Pd4AuIn (C2/m), (100) face, 12.6 Å film / r²SCAN+SOC (remark: doubtful: it includes the strain energy of another functional's geometry) / surface energy: 1.57 J/m^2
Ir2Al8Ge (C2/m), (010) face, 21.4 Å film / DFT-HSE06 / workfunction: 4.34 eV
TiGeO4 (Cmmm), point defect Ga_Ge, 1 in 4 / DFT-r2SCAN / lattice parameter a: 6.414 Å / unit-cell parameter b: 6.419 Å / lattice constant c: 2.913 Å / average nearest-neighbor distance at the 6-coordinate dopant site: 1.970 Å / ΔV/V (per-atom volumes): 1.119 %
Co2AlSi, film, in (110) orientation,, about 8 Å thick (on the ordered crystal's own axes) / HISS (remark: doubtful: the cells may be in different spin or electronic states, so their differences needn't come from the stated change) / workfunction: 5.18 eV
In3Te (P4/mmm), (110) surface, 5.6 Å film / HSE03 (remark: doubtful: it includes the strain energy of another functional's geometry) / surface energy: 0.26 J/m^2
SnZnS2 (Cm), two-dimensional crystal, 2 layers / MS-PBEl / computed minimum direct band gap: 2.407 eV
Tl2HgSnTe4 (I-42m), (100) surface, 4.2 Å film / HISS+SOC (remark: doubtful: it includes the strain energy of another functional's geometry) / surface energy: 0.19 J/m^2
TiSn3S6Se2 (P3m1), neutral Li interstitial, 36-atom cell, from the pure elements / r²SCAN+D3(BJ) (remark: doubtful) / ΔE_f: -2.14 eV
Co6Ga5Ge (Cmmm) / PET-OMat-S (machine-learned potential) / Voigt–Reuss–Hill shear modulus: 44.62 GPa / Young's modulus E in the Hill approximation: 122.8 GPa / ν_H: 0.376 / polycrystalline longitudinal elastic wave velocity v_l: 5.028 km/s / speed of sound (shear waves, polycrystal): 2.238 km/s / θ_D from the mean sound velocity: 328.1 K
BaPtZn4 (Pmma), neutral Zn vacancy (site 2 of 3), 24-atom cell, from the pure elements / DFT-r2SCAN / ΔE_f: 0.55 eV
In4Al2P3Sb2As (R3) / MS0 (remark: doubtful: it includes the strain energy of another functional's geometry) / formation energy: -0.25 eV per atom
MgIrAgIn (F-43m), (110) face, 9.1 Å film / DFT (LDA) / DOS near E_F (about ±0.2 eV): 0.395 states/eV per atom
La2FePdO6 (R-3), (11-20) surface, 8.5 Å film / HISS (remark: not the ground state) / largest atomic spin magnetic moment: 3.637 Bohr magnetons
Mg2BrI3 (Pm) / HSE06+D3 (remark: doubtful) / electron band mass: 0.32 m_0
Pt6Ni5Si (Cmmm), (010) surface, 11.5 Å film / DFT-r2SCAN / magnetic moment per atom: 0.47 Bohr magnetons per atom
Fe2Pd6Cu (Fmmm), (010) face, 10.9 Å film / DFT-HSE06 (remark: doubtful: it includes the strain energy of another functional's geometry) / surface energy: 1.27 J/m^2
ThPd2Ge2 (I4/mmm), (100) face, 8.5 Å film / MS-PBEl (remark: doubtful: it includes the strain energy of another functional's geometry) / surface energy: 1.51 J/m^2
cubic Laves phase NbCr2 / r²SCAN+rVV10 / DOS near E_F (about ±0.4 eV): 1.017 states/eV per atom
Ti5Ru4Pd (P4/mmm), (101) face, 9.0 Å film / rev-vdW-DF2 / workfunction: 4.10 eV
Sr6Pt2Pd (P-31m), (10-10) face, 12.7 Å film / DFT-r2SCAN / ⟨d_NN⟩: 2.970 Å / distance between the top and bottom atomic planes of the slab: 10.60 Å / smallest interatomic separation: 2.931 Å
FrNa2LiCu2P2 (C2/m) / BEEF-vdW (remark: doubtful) / electron band mass: 0.32 m_0
2H-NbSe2 (P63/mmc), Al substituting for Nb, 1 in 8 / r²SCAN+D3(BJ) / lattice parameter a: 3.466 Å / lattice constant c: 12.93 Å / average nearest-neighbor distance at the 6-coordinate dopant site: 2.602 Å / ΔV/V (per-atom volumes): 0.573 %
MnPt5Ni6 (Cmmm), (010) face, 11.2 Å film / DFT-PBEsol / DOS near E_F (about ±0.2 eV): 1.550 states/eV per atom / spin polarisation near the Fermi level: -28.34 % / largest atomic spin magnetic moment: 3.255 Bohr magnetons
SnBiSbTe4 (P2/m) / DFT-HSE06 / computed E_g: 0.66 eV
MgZn2O3 (P-3m1), (10-10) surface, 10.4 Å film / HSE12s / ionization energy: 6.15 eV
CaMoO4 (P4/nbm) / DFT-HSE06 / electron band mass: 1.49 m_0
HfNb2Mo (P4/mmm), (110) face, 6.8 Å film / DFT-HSE06 / computed E_g: 0.00 eV
Ta3MoSi2 (Fmm2), (110) surface, 8.7 Å film / vdW-DF3-opt2 (remark: doubtful: it includes the strain energy of another functional's geometry) / surface energy: 2.67 J/m^2
In2GaSb3 (C2/m) / TM / DOS near E_F (about ±0.4 eV): 0.361 states/eV per atom
Fe2Co3Pd3 (P3m1) / DFT-PBEsol / magnetic moment per atom: 1.43 Bohr magnetons per atom
CaAgAl6 (P4/mmm), neutral Al vacancy (4-fold site), 32-atom cell / DFT-r2SCAN / avg. 1NN radial relaxation around the defect (+ outward, − inward): -0.133 Å / maximum atomic displacement in the host lattice: 0.253 Å
NaBaCoH6 (F-43m), point defect Y_Ba, 1 in 4 / DFT-PBEsol (remark: doubtful: the moment doesn't fit the electron count, so bands are partly filled on this k-mesh) / computed largest energy gap near the Fermi level: 1.648 eV / computed E_gap (HOMO-LUMO): 0.000 eV